First-principles data

- amorphous InGaZnO4, Ga atom (bonded to 4 O; 3.10 Å from the defect) at an O vacancy (charge +2; the missing O was bonded to 1 In, 1 Ga and 1 Zn; nearest metals In at 1.7 Å, Zn at 2.1 Å, Zn at 3.0 Å, Ga at 3.1 Å and Ga at 3.4 Å): DFT-r2SCAN (remark: such values missed their lab check; a learned potential made the glass; includes a lasting rearrangement of the glass) ⁷¹Ga quadrupole coupling constant (C_Q) 28.6 MHz, asymmetry ηQ of the quadrupole coupling tensor 0.26